Nb5Te4 (I4/m), (110) surface, 7.3 Å film | DFT-HSE06 | WF: 3.81 eV
Ti2Mo2N3 (I4/mmm), (100) surface, 6.3 Å film | DFT-HSE06 | WF: 3.17 eV
Sn2HgS3 (I4/mmm), (001) slab, 17.7 Å film | DFT-HSE06 (remark: doubtful) | WF: 4.25 eV
IrIn (C2/m), (100) slab, 17.4 Å film | DFT-PBEsol (remark: doubtful: the cells may differ in a second way, such as a distortion that only some of them made, so their differences needn't come from the stated change) | WF: 4.56 eV
Fe4CoAl (P4/mmm), (110) slab, 7.9 Å film | DFT-PBEsol | WF: 4.89 eV
MoCo3 (Pmmn), (100) slab, 4.0 Å film | optB88-vdW | WF: 4.88 eV
La4Ag3Cu (P4/mmm), (110) slab, 10.5 Å film | DFT-PBEsol | WF: 2.85 eV
BaPtPdIn2 (P4/nmm), (100) slab, 4.7 Å film | MS0 | WF: 2.80 eV
ScHfSn, (100)-oriented slab, about 8 Å thick ({110} on the underlying tetragonal axes), with Lu for the outermost Sc | MS1 | WF: 3.77 eV
FeIr2Pt (I-4m2), (100) slab, 5.7 Å film | DFT-HSE06 (remark: doubtful) | WF: 5.12 eV
Zr3Co2PdAl3 (P-62m), (10-10) surface, 12.0 Å film | DFT-r2SCAN | WF: 3.82 eV
CoAl6Ge2 (P-62m), (10-10) slab, 23.0 Å film | DFT-r2SCAN | WF: 3.99 eV
Ta5Mo2 (I4/mmm), (100) slab, 6.4 Å film | DFT-HSE06 | WF: 3.86 eV
Ca3Ni4In4 (I-43m), (001) slab, 7.7 Å film | DFT-HSE06 | WF: 4.00 eV
Y2ScGa6 (P6/mmm), (10-10) slab, 19.0 Å film | HISS | WF: 4.31 eV
BaZn2Al5 (Immm), (100) slab, 10.6 Å film | DFT-HSE06 | WF: 3.62 eV
CaPtPdGa2 (P4/nmm), (100) surface, 8.2 Å film | DFT-r2SCAN | WF: 3.76 eV
HfAgZn (P-6m2), (11-20) slab, 11.3 Å film | DFT (LDA) | WF: 4.40 eV
In2GaTe2Se (Imm2), (100) slab, 6.3 Å film | DFT-PBEsol | WF: 4.56 eV
In4SbTe3 (I4/mmm), (100) surface, 15.3 Å film | r²SCAN+SOC | WF: 4.33 eV
HfNb4N5 (I4/m), (100) slab, 10.5 Å film | r²SCAN+SOC | WF: 3.16 eV
La3Cu4P4O2 (I4/mmm), (101) slab, 7.9 Å film | DFT-HSE06 | WF: 4.30 eV
W5Ag (Cmmm), (100) slab, 9.1 Å film | r²SCAN+SOC | WF: 4.94 eV
Ta2VW3 (P4/mmm), (110) slab, 8.9 Å film | mBEEF | WF: 4.80 eV
VCu2, (101)-oriented slab, about 10 Å thick ({331} on the underlying cubic axes), with Ag for the outermost Cu | DFT-r2SCAN (remark: doubtful) | WF: 4.42 eV
YNi2B2C (I4/mmm), (100) surface, 7.0 Å film | DFT-r2SCAN | WF: 4.07 eV
Ni3GeSi2 (P2_1/m), (001) slab, 7.9 Å film | DFT-HSE06 (remark: doubtful) | WF: 4.66 eV
LaIrGe2Si (I4mm), (100) surface, 6.6 Å film | DFT-HSE06 | WF: 4.08 eV
Ru2Co3 (C2/m), (100) surface, 10.9 Å film | mBEEF | WF: 4.80 eV
Ir3Si2 (P-3m1), (11-20) surface, 7.9 Å film | r²SCAN+SOC | WF: 5.11 eV
In2Ga2Se3Te, neutral gallium vacancy (V_Ga) (next to 1 In, 1 Se and 2 Te) in a sheet, 32-atom cell | vdW-DF2 (remark: doubtful) | WF: 5.94 eV
WMo4Si3 (I4/mcm), (101) slab, 6.6 Å film | DFT-PBEsol | WF: 4.49 eV